Computed values

crystal; space group; theory; result
In2Zr5N3; R-3m; r2SCAN; "300 K resistivity of 8-nm-wide square nanowires from r2SCAN, corrected for spin-orbit interaction where applicable 86.0 μΩ·cm; τ_Drude (300 K, r2SCAN, SOC-corrected where applicable) 9.7 fs; phonon-limited resistivity at 77 K from the Ziman formula (r2SCAN, including any spin-orbit correction) 7.40 μΩ·cm; plasma frequency (r2SCAN, with any SOC correction) 2.81 eV; temperature coefficient of the phonon-limited resistivity at room temperature (r2SCAN, with any spin-orbit correction) 0.405 % per K; resistivity anisotropy ρ_max/ρ_min 1.22"
Mo2Te3Se; P3m1; r²SCAN+rVV10; mean atomic volume 24.3 Å³ per atom